Calculated properties

| Formula | Space group | System | Theory | Remark | Result |
|---|---|---|---|---|---|
| amorphous In-Ga-Zn-O (In:Ga:Zn = 3:1:1) | - | O atom (neighbours In at 2.03 Å (which has 5 O), In at 2.04 Å (5 O), In at 2.16 Å (6 O); 3.88 Å from the defect) at an O vacancy (charge 0; the missing O was bonded to 1 In and 2 Ga; nearest metals In at 1.4 Å, Ga at 1.8 Å, Ga at 2.3 Å, In at 3.5 Å and In at 3.5 Å) | DFT-r2SCAN | not checked against measurements; a learned potential made the glass; it may ionize in a larger cell; with the core hole its sign may differ | initial-state O 1s binding-energy shift (relative to its element's mean in the defect-free film) -0.60 eV; initial-state O 1s binding-energy shift (relative to the same atom without the defect) -0.60 eV |
| H2 adsorbed on Ir(111) precovered with 2.5 (Cp) per nm² | - | 1.61 nm² cell | rev-vdW-DF2 | this method missed its lab check on clean surfaces; the clean surface's cell may differ in width | change in adsorption energy from the clean surface (positive if weaker) -0.07 eV |
| bare amorphous Al2O3 | - | S atom (bonded to H and C, and to Al of the surface) of intact adsorbed EtSH, coverage 0.90 per nm² | r²SCAN ΔSCF on r²SCAN+rVV10 geometries | not checked against measurements; one small patch, and a learned potential made the glass; at best metastable, as a reacted form is lower | core-level S 2p3/2 binding-energy shift (relative to S bonded to H and C in gaseous EtSH) 1.19 eV; initial-state part of the S 2p3/2 shift (relative to S bonded to H and C in gaseous EtSH) 2.25 eV; final-state (screening) part of the S 2p3/2 shift (relative to S bonded to H and C in gaseous EtSH) -1.06 eV |
| thermal ALD of MoSi2 on Mo/Si-terminated tetragonal MoSi2(110) from MoH2Cp2, then SiH3CH3 | - | doses: 10 Pa for 2 s then 100 Pa for 10 s, with 5 s purges | a mean-field microkinetic model on r²SCAN+rVV10//rev-vdW-DF2 (worse than guessing on published processes) | this model missed its lab check; the precursor already loosens a ligand as it lands; the model has no sink for the precursor's carbon, so any that stays limits growth; no growth of MoSi2, with solid C favoured; that may be false, as this functional puts deposition too far uphill | net Mo growth per cycle (100 °C) 0.00 atoms/nm²; net Si growth per cycle (100 °C) 0.00 atoms/nm²; net Mo growth per cycle (200 °C) 0.00 atoms/nm²; net Si growth per cycle (200 °C) 0.00 atoms/nm²; net Mo growth per cycle (300 °C) 0.00 atoms/nm²; net Si growth per cycle (300 °C) 0.00 atoms/nm² |
| reaction Ni(dmap)2* → Ni(dmap)* + dmap* on Ni/Si-terminated NiSi(111) | - | dmap: 1-dimethylamino-2-propoxide | rev-vdW-DF2 | this method puts whole depositions too far uphill | reaction energy (each species adsorbed separately) -1.16 eV |
| amorphous SiO2 with 4.1 OH per nm² | - | band of the bend of OH bonded to Si (mixed with the Si-O stretch of OH bonded to Si; one mode per cell) at the reacting site before the step O-H* + O-Hf(NEtMe)3* → (O)2Hf(NEtMe)2* + HNEtMe (earlier: Hf(NEtMe)4 binds at O-H and loses NEtMe as HNEtMe), 1.5 nm² cell | r²SCAN+rVV10 | such values missed their lab check in r2SCAN+rVV10; one small patch, and a learned potential made the glass | harmonic wavenumber 1057 cm-1 |
| amorphous In-Zn oxide (In:Zn = 1:5) | - | O atom (bonded to 4 Zn; 3.15 Å from the defect) at an O vacancy (charge 0; the missing O was bonded to 4 Zn; nearest metals Zn at 1.7 Å, Zn at 1.8 Å, Zn at 1.9 Å, Zn at 2.1 Å and Zn at 3.2 Å) | DFT-r2SCAN | not checked against measurements; a learned potential made the glass; it may ionize in a larger cell; with the core hole its sign may differ | initial-state O 1s binding-energy shift (relative to its element's mean in the defect-free film) -0.12 eV; initial-state O 1s binding-energy shift (relative to the same atom without the defect) 0.06 eV |
| 4H-SiC(0001) slab whose top Si atoms each carry one OH | - | ordered monolayer of the aminosilane C16H21NSi (O-H* + R-SiMe2(NMe2) → O-SiMe2R* + HNMe2, R = biphenyl-4-yl) | optB88-vdW on rev-vdW-DF2 geometries | not checked against measurements; on the hexagonally stacked one of this polytype's two terraces; a small difference, which magnifies errors; at one density or more, the reference surface relaxed to a lower form | reaction energy per added molecule (on going from 2.04 to 2.44 per nm², negative if favourable) 0.8 eV |
| sinoite (Si₂N₂O) | - | C substituting for N complexed with a N-on-O antisite, charge +1, spin 1/2, about C1 symmetry, nucleus: Si with 1 O at 1.62 Å and 3 N at 1.72 to 1.76 Å, 5.57 Å from the atom with the most spin | PBEsol on HSE06 geometries | the isotropic part lacks core polarization | isotropic ²⁹Si hyperfine coupling a -8.57 MHz; axial ²⁹Si hyperfine coupling b (A∥ = a + 2b) -0.96 MHz |
| the aqueous reaction H2O2 + Si(OH)3(OSi(OH)2(NHSiH3)) → SiH3(NH2) + Si(OH)2(OOH)(OSi(OH)3) | - | undissociated molecules at 1 mol/L in pure water, no explicit solvent | ωB97M-V/SMD//B3LYP-D4 | checked against only a few measurements | Gibbs energy of reaction at 25 °C -11.7 kJ/mol; electronic energy of reaction -10.4 kJ/mol |
| polar orthorhombic HfO₂ | Pca2₁, orthorhombic | Mg substituting for Hf complexed with Y substituting for Hf, lowest-energy structure taken separately for each charge | DD-r²SCAN | the supercell may bias an open shell's anisotropy; not checked against measurements | lowest principal value of the elastic dipole (positive if it expands the crystal) (charge 0) -0.1 eV; middle principal value of the elastic dipole (positive if it expands the crystal) (charge 0) 13.8 eV; highest principal value of the elastic dipole (positive if it expands the crystal) (charge 0) 20.5 eV |
| isolated Rh adatom at a close-packed step edge of Nb(110) | - | - | r²SCAN+rVV10 | this method missed its lab check on barriers; the program warned about an electronic state; the slab's magnetism may be an artefact | hopping barrier on the upper terrace 0.466 eV; hopping barrier along the step's foot 0.459 eV; barrier for descending the step by a hop, from its upper edge 1.355 eV; Ehrlich-Schwoebel barrier by a hop (descent saddle less terrace saddle) 0.990 eV; barrier for descending the step by exchange, from its upper edge 0.521 eV; Ehrlich-Schwoebel barrier by exchange (descent saddle less terrace saddle) 0.155 eV |
| amorphous In-Ga mixed oxide with a molar In-to-Ga ratio of 3:1 | - | In atom (bonded to 5 O; to 6 O without the defect; 2.59 Å from the defect) at an O vacancy holding one H (charge +1; as H on metal; the missing O was bonded to 4 In; nearest metals In at 2.2 Å, In at 2.4 Å, In at 2.6 Å, In at 2.7 Å and Ga at 2.9 Å) | LAK on r²SCAN geometries | such values missed their lab check, which had only other elements; a learned potential made the glass | quadrupole coupling C_Q of ¹¹⁵In 166 MHz |
| thermal ALD of NiAl on Al/Ni-terminated NiAl(110) from Ni(dmap)2, then Al(C2H5)3 | - | doses: 10 Pa for 2 s then 100 Pa for 10 s, with 5 s purges, dmap: 1-dimethylamino-2-propoxide | a mean-field microkinetic model on optB88-vdW//rev-vdW-DF2 (worse than guessing on published processes) | this model missed its lab check; growth from the precursor alone may be false; the model has no sink for the precursor's carbon, so any that stays limits growth; no growth of NiAl, with solid Al2O3 favoured; that may be false, as this functional puts deposition too far uphill | net Al growth per cycle (300 °C) 0.00 atoms/nm²; net Ni growth per cycle (300 °C) 0.00 atoms/nm² |
| in-diffusion of F at Ru/Si-terminated CsCl-structured RuSi(110) | - | F areal density 1.4 nm⁻², initial state: most stable surface site, final state: most stable subsurface site no deeper than 2.15 Å | r²SCAN+rVV10 + harmonic transition-state theory on rescaled rev-vdW-DF2 geometries and vibrations | not checked against measurements; the shallow and deep sites lie at nearly one depth; rough, as the saddle is mainly a motion of other atoms; the saddle leads to a state with a displaced host atom | log10 of the rate constant in s⁻¹ (200 °C) -46.6; log10 of the rate constant in s⁻¹ (300 °C) -36.4; log10 of the rate constant in s⁻¹ (400 °C) -29.2 |
| zinc-blende ZnSe | F-43m | Al on Zn's site next to interstitial H, charge 0, C3v symmetry, local vibrational mode: the 3rd highest of 3, 2-fold degenerate | HSE06 at r²SCAN's lattice | - | harmonic wavenumber (64-site cell, one k-point) 351 cm-1 |